HSE06 on r2SCAN geometries gives an O atom (bonded to 3 In and 1 Zn; 3.78 Å from the defect) at an O vacancy holding one H (charge -1; as H on metal; the missing O was bonded to 1 Ga and 3 Zn; nearest metals Zn at 1.5 Å, Ga at 1.7 Å, Zn at 2.0 Å, Zn at 2.3 Å and Ga at 3.5 Å) in amorphous mixed oxide of indium, gallium and zinc in the atomic proportions 1:3:6 (remark: such values missed their lab check; a learned potential made the glass; metals trap two of the electrons, and in HSE06 such forms are almost never as stable as charge +1) a quadrupole coupling C_Q of ¹⁷O of 4.36 MHz.

RPBE//rev-vdW-DF2 gives SiICH<sub>3</sub>(ads) on the mixed Mo–Si termination of tetragonal MoSi<sub>2</sub>(110) (remark: the same calculation in rev-vdW-DF2 missed its lab check; some starts fell apart, so it may be short-lived) a formation energy (against CH4(g), SiH4(g), HI(g) and H2(g)) of -0.79 eV.

optB86b-vdW on r2SCAN geometries predicts that vacancy-mediated Os diffusion in VN (space group P-6m2) (on the V sublattice, in a pair with one V vacancy) (remark: not checked against measurements; activation energies built on it missed their lab check) has a migration barrier (along [001]) of 3.00 eV, a upper bound on the migration barrier (in all three dimensions) of 3.96 eV and a top of the highest hop in which the guest moves (above the lowest guest-vacancy pair) of 2.05 eV.

LAK on r2SCAN geometries gives an O atom (bonded to 1 Ga and 3 Zn; 2.91 Å from the defect) at an O vacancy with one H 2.6 Å away (charge -1; as H on metal; the missing O was bonded to 1 Ga and 2 Zn; the metals nearest to the vacant site are Zn at 1.4 Å, Zn at 1.5 Å, Zn at 1.8 Å, Ga at 2.5 Å and Zn at 2.9 Å) in amorphous Ga-Zn oxide (Ga:Zn = 1:5) (remark: such values missed their lab check; a learned potential made the glass; it may ionize in a larger cell; metals trap two of the electrons, and in HSE06 such forms are almost never as stable as charge +1) a quadrupole coupling C_Q of ¹⁷O of 2.07 MHz.

transition-state theory on r2SCAN+rVV10 predicts that the etch step (*Si)Si(OH)3 + H2O(g) → *SiH + Si(OH)4(g) (H2O breaking the last Si-Si back bond; once the site has reacted with 2 H2O) on (100) surface of Si<sub>0.5</sub>Ge<sub>0.5</sub> in the 2×1 reconstruction with one H at each end of every dimer (initial-state bond distances at the Si site: 1.63, 1.64 and 1.64 Å to O, 2.35 Å to another Si, with the 2.35 Å bond breaking, surface cell of 1.22 nm²) (remark: this method missed its lab check on barriers; one random arrangement of the alloy) has a log10 of the rate of crossing the barrier in s⁻¹ (from the gas at 1 Torr, per free site, 25 °C) of -13.9, a log10 of the rate of crossing the barrier in s⁻¹ (from the gas at 1 Torr, per free site, 250 °C) of -7.1, a log10 of the rate of crossing the barrier in s⁻¹ (from the gas at 1 Torr, per free site, 600 °C) of -3.4, a log10 of the rate constant of crossing the barrier in s⁻¹ (from the adsorbed state, 25 °C) of -10.0, a log10 of the rate constant of crossing the barrier in s⁻¹ (from the adsorbed state, 250 °C) of -0.7 and a log10 of the rate constant of crossing the barrier in s⁻¹ (from the adsorbed state, 600 °C) of 4.3.

r2SCAN+rVV10 gives a top Li atom (originally bonded to 5 F) carrying 1 dmae (the surface has 1 F fewer; dmae = 2-dimethylaminoethoxide) on (100)-oriented LiF surface (1.18 nm² surface cell) a Bader charge of the Li atom of 0.91 e, a total Bader charge of the ligands of -0.89 e, an outward displacement of the Li atom of 0.22 Å, a length of the Li atom's shortest bond to the surface of 2.00 Å and a number of the Li atom's remaining bonds to the surface of 4.

LDA on PBEsol geometries gives randomly placed Zr atoms on Al sites in Al (space group Fm-3m) (5.8 per 100 lattice sites) a density of states at the Fermi level of 0.43 states/(eV atom).

r2SCAN+rVV10//rev-vdW-DF2 gives CH3CH2CH3 adsorbed on Si/Ti-terminated Ti5Si3(0001) (remark: the same calculation in rev-vdW-DF2 missed its lab check on binding energies; run without spin, with rev-vdW-DF2's change with spin added; the program warned about an electronic state) a harmonic free energy of adsorption at 10 Pa (200 °C) of 0.65 eV, a harmonic free energy of adsorption at 10 Pa (300 °C) of 0.89 eV and a harmonic free energy of adsorption at 10 Pa (400 °C) of 1.12 eV.

PBE0-D3(BJ)/SMD//B3LYP-D4 with no outer waters predicts that the aqueous conversion of [WO(C6H4O2)(C6H5O2)2] (distorted octahedral, singlet, ligand bound by 4 phenolic O and 1 phenolic OH, protonated at coordinated phenolic O and phenolic O) to [WO(C6H4O2)(C6H5O2)2(H2O)] (octahedral, singlet, ligand bound by 4 phenolic O, protonated at phenolic O ×2) (balanced by liquid water; ligand, in any protonation state: catecholate) (remark: not checked against measurements) has a standard Gibbs energy change at 25 °C of 15.8 kJ/mol.

r2SCAN predicts that an O atom (bonded to 1 In and 3 Zn; 3.36 Å from the defect) at an O vacancy (charge 0; the missing O was bonded to 2 In and 2 Zn; nearest metals In at 1.5 Å, Zn at 2.0 Å, In at 2.5 Å, Zn at 2.5 Å and Zn at 3.3 Å) in amorphous oxide of In and Zn in the atomic ratio 1:5 (remark: such values missed their lab check; a learned potential made the glass; includes a lasting rearrangement of the glass) has a quadrupole coupling C_Q of ¹⁷O of -1.78 MHz and a field-gradient asymmetry η of 0.51.

ωB97M-V/SMD//B3LYP-D4 with 12 explicit outer waters and a learned potential's vibrations gives the aqueous conversion of [TiCl3(OH)2(H2O)]²⁻ (octahedral, doublet) to [TiCl3(OH)2]²⁻ (trigonal bipyramidal, doublet) (balanced with H2O(l)) (remark: not checked against measurements; unsure by about 10 kJ/mol) a standard Gibbs energy change at 25 °C of 11.0 kJ/mol.

PBEsol ΔSCF on r2SCAN+rVV10 geometries gives a surface O atom (bonded to 2 Ta, and to Ti of the adsorbate; 3.2 Å below the adsorbate-free surface's top heavy atom) beside the adsorbed product of the step O-H* + O-Ti(NMe2)3* → (O)2Ti(NMe2)2* + HNMe2 (earlier: Ti(NMe2)4 binds at O-H and loses NMe2 as HNMe2) on a-Ta<sub>2</sub>O<sub>5</sub> (4.7 OH/nm²) (surface coverage 0.79 nm⁻²) (remark: its lab check passed, but had no case like this; one small patch, and a learned potential made the glass; the surface is metastable, as it has a lower form; the product may have lower forms) a core-level O 1s binding energy (from the vacuum level of the adsorbate-free surface, calibrated to one measured line) of 535.25 eV and a core-level O 1s binding-energy shift (relative to the substrate's own line) of -0.09 eV.